{"formula": "Ag3AuIn3O8", "sg": "P-1", "xc": "DFT-r2SCAN", "electrons per atom (filled shells, Ag 4d)": 9.7, "band centre from the valence band top (filled shells, Ag 4d) [eV]": -2.79, "electrons per atom (filled shells, Au 5d)": 8.6, "band centre from the valence band top (filled shells, Au 5d) [eV]": -4.91, "electrons per atom (filled shells, In 5s)": 0.6, "band centre from the valence band top (filled shells, In 5s) [eV]": -5.46}
{"formula": "HfVFe4", "sg": "F-43m", "xc": "r2SCAN+SOC", "orbital moments (spins along a, Hf) [μB]": -0.023, "orbital moments (spins along a, V) [μB]": -0.076, "orbital moments (spins along a, Fe) [μB]": 0.048}
{"formula": "FrCo3O6", "sg": "C2/m", "xc": "r2SCAN+U", "nearest neighbours (Co–O) [Å]": 1.87, "nearest neighbours (Fr–O) [Å]": 3.09}
{"formula": "CuInZrTe2S", "sg": "Cmcm", "xc": "DFT-r2SCAN", "field gradient Vzz (Cu) [×10²¹ V/m²]": 2.55, "field gradient's asymmetry (Cu)": 0.81, "quadrupole coupling size (Cu) [MHz]": 13.6, "highest NQR line (Cu) [MHz]": 7.49, "field gradient Vzz (In) [×10²¹ V/m²]": -4.96, "field gradient's asymmetry (In)": 0.24}
{"formula": "SrAlSb", "sg": "Pnma", "xc": "r2SCAN+rVV10", "plasma frequency [eV]": 0.78, "rms Fermi velocity [×10⁵ m/s]": 3.16, "resistivity times mean free path [×10⁻¹⁶ Ω m²]": 275, "lowest plasma frequency [eV]": 0.60, "highest plasma frequency [eV]": 1.02, "resistivity times mean free path along best axis [×10⁻¹⁶ Ω m²]": 165}
{"formula": "Y4GaTe3", "sg": "P2/c", "xc": "DFT-HSE06", "calculated band gap with spin-orbit coupling [eV]": 0.00}
{"formula": "SrAl2", "sg": "Imma", "xc": "DFT-r2SCAN", "states at the Fermi level per eV per atom of its element (Sr 4d)": 0.16, "states at the Fermi level per eV per atom of its element (Al 3p)": 0.13}
{"formula": "RbK2VSe4", "sg": "I-42m", "xc": "r2SCAN+rVV10", "energy above hull [meV/atom]": 54, "cohesive energy [eV/atom]": 3.51, "density [g/cm³]": 3.51}
{"formula": "Sc2CoPt9", "sg": "P4/mmm", "xc": "DFT-r2SCAN", "states at the Fermi level per eV per atom of its element (Sc 3d)": 0.14, "states at the Fermi level per eV per atom of its element (Co 3d)": 0.49, "states at the Fermi level per eV per atom of its element (Pt 5d)": 0.77}
{"formula": "Cs3YSc2Te6", "sg": "C2/m", "xc": "r2SCAN+rVV10", "nearest neighbours (Sc–Te) [Å]": 2.97, "nearest neighbours (Y–Te) [Å]": 3.08, "nearest neighbours (Cs–Te) [Å]": 3.70}
{"formula": "MgPd6Cu2", "sg": "P-3m1", "xc": "DFT-r2SCAN", "states at the Fermi level per eV per atom of its element (Pd 4d)": 0.94, "states at the Fermi level per eV per atom of its element (Cu 3d)": 0.38}
{"formula": "Cs4BiSbCl12", "sg": "I41/amd", "xc": "r2SCAN+rVV10", "shear modulus [GPa]": 7.7, "Young's modulus [GPa]": 19.7, "Poisson ratio": 0.28, "density [g/cm³]": 3.83, "hydrostatic bulk modulus [GPa]": 14.7, "universal anisotropy index": 0.42}
{"formula": "danburite (CaSi2B2O8)", "xc": "DFT-r2SCAN", "field gradient Vzz (B) [×10²¹ V/m²]": -0.39, "field gradient's asymmetry (B)": 0.34, "quadrupole coupling size (B) [MHz]": 0.385, "highest NQR line (B) [MHz]": 0.196}
{"formula": "LaCeGeI2", "sg": "P3m1", "xc": "DFT-HSE06", "calculated least direct gap [eV]": 0.66}
{"formula": "NiAs-type CoSb", "sg": "P63/mmc", "xc": "DFT-r2SCAN", "remark": "metallic, and in good metals electrons carry most of the heat", "bulk over shear modulus": 1.50, "longitudinal sound speed [km/s]": 4.88, "transverse sound speed [km/s]": 2.90, "mean sound speed [km/s]": 3.21, "Debye temperature [K]": 374, "minimum lattice thermal conductivity [W/(m K)]": 0.91}
{"formula": "La2Pd3Al4Sn", "sg": "P-4m2", "xc": "DFT-r2SCAN", "states at the Fermi level per eV per atom of its element (La 5d)": 1.05, "states at the Fermi level per eV per atom of its element (La 4f)": 0.079, "states at the Fermi level per eV per atom of its element (Pd 4d)": 0.21, "states at the Fermi level per eV per atom of its element (Al 3p)": 0.53, "states at the Fermi level per eV per atom of its element (Sn 5s)": 0.035, "states at the Fermi level per eV per atom of its element (Sn 5p)": 0.21}